First-principles data

| crystal | space group | case | functional | result |
|---|---|---|---|---|
| NbO$_{4}$W | #113 | - | GGA-PBE | DOS within ~0.4 eV of E$_{F}$ 0.387 states/eV per atom |
| Bi$_{2}$CdMg$_{2}$ | #164 | - | PET-OMat-S (machine-learned potential) | elastic constant C$_{44}$ 11.52 GPa; VRH Poisson's ratio 0.435; v$_{L}$ (polycrystal) 2.625 km/s; polycrystalline transverse sound velocity 0.891 km/s; Debye characteristic temperature from elastic data 97.47 K |
| ordered W$_{0.5}$Mo$_{0.5}$S$_{1.75}$Se$_{0.25}$ | #156 | +1% biaxial strain in the (0001) plane | LDA | electron band mass 0.64 m_0 |
| ordered Cd$_{0.8}$Hg$_{0.2}$Se$_{0.4}$Te$_{0.6}$ | #44 | - | r²SCAN | computed lowest direct band-gap energy E$_{dir}$ 0.617 eV |